Computed values

amorphous Zr54Ni21Cu17Si8 by r2SCAN (remark: a learned potential made the glass; this method failed its lab check) → total thermal conductivity at 300 K 4.54 W/m-K, thermal conductivity (electronic, 300 K) 3.96 W/m-K, phonon thermal conductivity at 300 K 0.59 W/m-K
glassy Ta59Nb23Al18 by r2SCAN (remark: a learned potential made the glass; some cells are partly ordered; this method failed its lab check) → total thermal conductivity at 300 K 5.44 W/m-K, thermal conductivity (electronic, 300 K) 4.98 W/m-K, phonon thermal conductivity at 300 K 0.46 W/m-K
glassy Zr73Si27 by r2SCAN (remark: a learned potential made the glass; this method failed its lab check) → total thermal conductivity at 300 K 4.62 W/m-K, thermal conductivity (electronic, 300 K) 4.09 W/m-K, phonon thermal conductivity at 300 K 0.52 W/m-K
glassy Ta71Ni18Ti11 by r2SCAN (remark: a learned potential made the glass; this method failed its lab check) → total thermal conductivity at 300 K 5.33 W/m-K, thermal conductivity (electronic, 300 K) 4.84 W/m-K, phonon thermal conductivity at 300 K 0.49 W/m-K